Within DFT-HSE06, a (10-11)-oriented Ta₂Mo₅ surface (R-3m) (3.8 Å thick layer) (remark: doubtful: it includes the strain energy of another functional's geometry) is found to have a γ_surf of 3.31 J m⁻².